Calculated properties

1. YWN₃ [Pmc2₁], neutral Nᵢ, 30-atom cell: MVS net spin moment of the cell 1 μB, largest spin moment on one atom 0.309 μB
2. La₂Cd₂PSbO₂ [P4mm], Sn_Sb, 1 in 4: SCAN+rVV10 (remark: doubtful) net spin moment of the cell 0.333 μB, largest spin moment on one atom 0.065 μB
3. reidite (ZrSiO4) [I41/a], Ag substituting for Si, 1 in 4: r2SCAN meta-GGA net spin moment of the cell 1 μB, largest spin moment on one atom 0.283 μB
4. Na₂MoF₆ [P3̄1m], neutral Fᵢ, 27-atom cell: r²SCAN+D3(BJ)-ATM (remark: doubtful: the moment doesn't fit the electron count, so bands are partly filled on this k-mesh) net spin moment of the cell 2.787 μB, largest spin moment on one atom 1.232 μB
5. SO₃ [P2₁/c], sulfur-site vanadium, 1 in 8: r²SCAN+D3(BJ) net spin moment of the cell 1 μB, largest spin moment on one atom 0.705 μB
6. RbCrCl₃ [P1̄], neutral Clᵢ, 30-atom cell: HISS (remark: not the ground state) net spin moment of the cell 23 μB, largest spin moment on one atom 3.609 μB
7. RbLi₂YCl₆ [R3̄], neutral V_Cl, 40-atom cell: r2SCAN meta-GGA net spin moment of the cell 1 μB, largest spin moment on one atom 0.162 μB
8. InAl9Sb10 [P1], Ti substituting for Al (site 9 of 9), 1 in 18: PBEsol+SOC net spin moment of the cell 1.003 μB, largest spin moment on one atom 0.824 μB, largest orbital moment on one atom, in size 0.032 μB
9. KCdSbCl₆ [P312], neutral Sbᵢ, 27-atom cell: SOGGA11 net spin moment of the cell 1 μB, largest spin moment on one atom 0.242 μB
10. YVO₄ [I4₁/amd], Pd_Y, 1 in 8: DFT (PBEsol) net spin moment of the cell 1 μB, largest spin moment on one atom 0.514 μB
11. rock-salt PuTe, Y_Pu, 1 in 16: HSE06 hybrid DFT net spin moment of the cell 89.27 μB, largest spin moment on one atom 5.424 μB
12. beta-SrAl₂O₄ [P6₃], F_O (site 2 of 4), 1 in 24: r2SCAN meta-GGA (remark: doubtful) net spin moment of the cell 0.249 μB, largest spin moment on one atom 0.004 μB